Calculated properties

* ScNbO2(SeO3)2 (#14): AMSET without the carriers' screening of phonons (r2SCAN's bands fitted to HSE06's, with spin-orbit coupling) AMSET-calculated electron mobility μ_e at 900 K 0.0 cm2/V·s, (S²σ)_max (n-type, T = 900 K, AMSET) 0.1 μW/(cm K²), Seebeck coefficient calculated with AMSET at 900 K and an electron concentration of 10¹⁹ cm⁻³ -563 μV/K, ZT at optimal n-type doping (T = 900 K, assumed κ_L) 0.01, electron mobility μ_e at 900 K along the second-highest-mobility axis (AMSET) 0.0 cm2/V·s, Fröhlich scattering rate for electrons in the pristine material at 900 K 1130.3 per ps
* Ag2BeSnS4 (#121): r2SCAN+rVV10 calculated E_g^dir 0.77 eV
* Tl2Ag2HfTe4 (C2/m): DFT-HSE06 ΔE_f -0.52 eV atom⁻¹
* Ca4YTe5 (#139): r2SCAN+rVV10 shear modulus 29 GPa, Young modulus 73 GPa
* Pb3Zn2O8 (C2/m): DFT-r2SCAN net spin moment 0.00 μ_B/atom
* RhIr2Te6 (#12): optB86b-vdW ΔE_f -0.31 eV atom⁻¹
* Fe5Sn(111) surface (#65): r2SCAN+rVV10 E_vac − E_F 4.07 eV
* Zr2CuGeSi3 (#63): DFT-r2SCAN shear modulus 93 GPa, Young modulus 227 GPa
* Ag2SO3 (P21/c), (001) surface: r2SCAN+rVV10 surface energy 0.56 J/m²
* C6Te2F12(011) surface (#14): DFT-r2SCAN surface energy 0.03 J/m²
* Bi3TeSe2 (#164): HSE06+D3 net spin moment 0.00 μ_B/atom
* SrGa2Br6 (#146): r2SCAN+rVV10 net spin moment 0.00 μ_B/atom
* Ga2SiTe (I-42d): G0W0 from r2SCAN onset energy of fast electron-initiated impact ionization (G0W0) 4.48 eV, calculated G₀W₀ QP energy gap taken as input to the ionization rates 1.59 eV, G0W0 onset of fast hole-initiated impact ionisation 4.2 eV, hot-electron lifetime 15 eV above the conduction band edge (G0W0) 0.45 fs
* Sr3Ga2O6 (#139): r2SCANh calculated energy gap 2.66 eV
* HgBe3Te4 (#215): DFT-r2SCAN bulk modulus B 54 GPa
* Ho3GaTe2 (#12): r2SCAN+rVV10 atomic volume 27.4 A^3/atom
* Ta2Mo2C3(001) surface (#12): DFT-r2SCAN E_vac − E_F 3.88 eV
* Li7NbO6 (#1): DFT-r2SCAN net spin moment 0.00 μ_B/atom
* Cu(ClO3)2 (#4): r2SCAN+U calculated E_g^dir 2.11 eV
* La4Zn2O (#139): r2SCAN with the coupling to phonons r2SCAN electronic specific heat coefficient γ, including any spin-orbit correction 8.68 mJ/(mol K²)
* Ag5Au4Zn2 (#10): DFT-r2SCAN bulk modulus B 110 GPa
* NaBa3Ti5Ta3O21 (#36): DFT-HSE06 calculated energy gap 3.86 eV
* Ca3Si9B36C (#160): TASK calculated energy gap 2.13 eV
* Hf2Ta2C3(10-17) surface (#166): DFT-r2SCAN surface energy 2.13 J/m²